Calculated properties

Q: What does r²SCAN give for Zn at the Σ13 (510)[001] symmetric tilt grain boundary in bcc Mo (substituting for Mo, 1.32 solute atoms per nm²)?
A: The shortest Zn-Mo distance is 2.55 Å, the Bader charge of the Zn solute is -0.34 e and the expansion normal to the boundary, relative to the clean one is -0.04 Å.

Task: estimate the r²SCAN result for the F-P pair ($\mathrm{F_{O}}$–$\mathrm{P_{Si}}$) in tetragonal ZrSiO$_4$ (I4$_1$/amd) (charge 0, Cs symmetry, local vibrational mode: the only one, mostly of atoms other than the defect's P and F, in a phonon gap).
Answer: share of the mode's kinetic energy (on a nearby O, the higher in share of 2 such) 0.24, share of the mode's kinetic energy (on a nearby O, the lower in share of 2 such) 0.22, share of the mode's kinetic energy (on a Si 2.34 Å from the defect's P) 0.22, share of the mode's kinetic energy (on an O 1.59 Å from the defect's P, the higher in share of 2 such) 0.03, share of the mode's kinetic energy (on an O 1.59 Å from the defect's P, the lower in share of 2 such) 0.03 and share of the mode's kinetic energy (on the defect's P) 0.03

Task: estimate the harmonic transition-state theory on RPBE//rev-vdW-DF2 result for the reaction Al(Me-amd)(CH3)2* → Al(Me-amd)(CH3)* + CH3* on Al/Cu-terminated η2-CuAl(001) (axes b < c < a) (Me-amd: N,N'-dimethylacetamidinate).
Answer: log10 of the forward rate constant in s⁻¹ (200 °C) 12.1, log10 of the forward rate constant in s⁻¹ (300 °C) 12.4, log10 of the forward rate constant in s⁻¹ (400 °C) 12.6, log10 of the backward rate constant in s⁻¹ (300 °C, per site at unit coverages) 4.2 and log10 of the reaction probability per collision from the gas (300 °C) -8.5

Task: estimate the TASK result for interstitial H near the SiO$_2$/Si(001) interface (d = 0.6 Å from interface 1 into a-SiO$_2$, bonding: 2 Si (q = +1), 1 Si (q = -1)) (remark: one site in one model; its rebonding leaves an atom further out short of a bond; its depth differs with its charge; the same calculation in HSE06 missed its lab check).
Answer: effective correlation energy U (charge 0) 0.19 eV

Task: estimate the TASK on r2SCAN+rVV10 geometries result for a shorted MIM capacitor with a wurtzite Al$_{0.67}$Sc$_{0.33}$N(0001) dielectric and Pt(111) electrodes (8 cation planes thick, ordered alloy with zigzag chains of the rarer cation, fcc Pt strained to fit the film, abrupt single-domain model, with Hf in place of all the outermost cations at its top interface, polarized toward the top interface) (remark: not checked against measurements).
Answer: shift of the top interface's electron barrier from the stoichiometric interface's -1.35 eV

Task: estimate the r2SCAN on HSE06 geometries result for Mn at the Al position in sapphire (Al$_2$O$_3$) (q = -1, S = 5/2, approximately C3 symmetry).
Answer: net spin on all the Al atoms 0.03 electrons, net spin on all the Mn atoms 4.53 electrons and net spin on all the O atoms 0.45 electrons

Q: What does TASK on r2SCAN geometries give for hexagonal AlN (P63mc) with O substituting for 2.78% of the N atoms (1.3×10²¹ cm⁻³) (periodically repeated neutral dopants, lattice constants fixed at the undoped r2SCAN values, no SOC) (remark: not checked against measurements)?
A: The calculated band gap of the undoped host is 5.876 eV.

Task: estimate the ωB97X-D3(BJ) result for the InF$_3$ + CH$_3$SH → In(CH$_3$S)F$_2$ + HF protolysis transition state in the gas phase (singlet reaction channel).
Answer: In-F distance (breaking bond) 2.13 Å, In-F Mayer bond order (breaking bond) 0.45, H-S distance (breaking bond) 1.58 Å, H-S Mayer bond order (breaking bond) 0.58, In-S distance (forming bond) 2.46 Å and In-S Mayer bond order (forming bond) 0.74

Task: estimate the LAK on r2SCAN geometries result for an In atom (with a share of the trapped electrons; neighbours O at 2.10, 2.12 and 2.21 Å; nearest metal Ga at 2.85 Å; 1.4 Å from the defect) at an O vacancy (charge 0; the missing O was bonded to 1 In and 2 Ga; nearest metals In at 1.4 Å, Ga at 1.8 Å, Ga at 2.3 Å, In at 3.5 Å and In at 3.5 Å) in amorphous In-Ga-Zn oxide (In:Ga:Zn = 3:1:1) (remark: such values missed their lab check, which had only other elements; a learned potential made the glass; it may ionize in a larger cell).
Answer: quadrupole coupling C_Q of ¹¹⁵In -195 MHz and field-gradient asymmetry η 0.79

Task: estimate the r2SCAN+rVV10 result for the band of the symmetric C-H stretch of CH3 bonded to O (3 modes per cell) at the reacting site before the step O-Hf(OMe)3* + H2O → O-Hf(OH)(OMe)2* + MeOH (earlier: Hf(OMe)4 monomer binds at O-H and loses OMe as MeOH) on α-cristobalite SiO2(101) with 4.9 single silanols per nm² (1.6 nm² cell) (remark: not checked against measurements).
Answer: infrared intensity (per cell, field normal to the surface) 82 km/mol

Task: estimate the GGA-PBEsol result for B diffusion along the Σ5 (310)[001] symmetric tilt grain boundary in fcc Cu (remark: the same calculation in r2SCAN missed its lab check).
Answer: segregation energy from its most stable site in bulk Cu (negative if bound) -1.72 eV

Task: estimate the HSE06 (partly with r2SCAN force constants) + T-matrix and Boltzmann transport result for Mn on Ge's site in diamond-cubic Ge (Fd-3m) (neutral, 3 unpaired electrons, 1e20 defects/cm³) (remark: the same calculation in r2SCAN missed its lab check; leaves out scattering by the defect's spin or reorientation; from a small supercell, whose images affect the defect strongly).
Answer: mean phonon-defect scattering rate (0.5 THz) 0.22 ns⁻¹, mean phonon-defect scattering rate (1 THz) 5.3 ns⁻¹, mean phonon-defect scattering rate (1.5 THz) 91 ns⁻¹, mean phonon-defect scattering rate (2 THz) 130 ns⁻¹, mean phonon-defect scattering rate (3 THz) 72 ns⁻¹ and mean phonon-defect scattering rate (4 THz) 22 ns⁻¹

Task: estimate the result of a mean-field microkinetic model on optB88-vdW//rev-vdW-DF2 (worse than guessing on published processes) for thermal ALD of Rh on Rh(100) from [RhCl(PF3)2]2, then HCOOH (doses: 10 Pa for 2 s then 100 Pa for 10 s, with 5 s purges) (remark: this model missed its lab check; self-limited growth; not yet steady).
Answer: net Rh growth per cycle (300 °C) 1.9 atoms/nm²

Task: estimate the r²SCAN result for the V_Zr–B complex in cubic ZrC (Fm-3m) (B (4 C neighbours), off-lattice host C, energy incl. vacancy formation, B delivered from B$_2$H$_6$ with H$_2$ released, μ_Zr = pure Zr) (remark: not checked against measurements).
Answer: solution energy (without zero-point energy) 6.72 eV and solution energy (with zero-point energy) 6.37 eV

Task: estimate the r²SCAN result for GaP (F-43m) with Mg on 3.12% of the Ga sites (7.7×10²⁰ cm⁻³) (periodic array of neutral dopants, at the undoped r2SCAN lattice, no spin-orbit coupling) (remark: the same calculation in HSE06 missed its lab check).
Answer: calculated change in the band gap (undoped host with as many holes in jellium) 0.024 eV, optical effective mass (undoped host with as many holes in jellium) 0.458 m_e and unscreened plasma energy (undoped host with as many holes in jellium) 1.52 eV

Task: estimate the PBEsol at r2SCAN's lattice result for the C-O pair ($\mathrm{C_{Si}}$–$\mathrm{O_{C}}$) in 4H-SiC (4H polytype, charge +1, Cs symmetry, local vibrational mode: the 2nd highest of 3, mostly of atoms other than the defect's C and O, in a phonon gap) (remark: its lab check passed, but had no case like this).
Answer: harmonic wavenumber 690 cm-1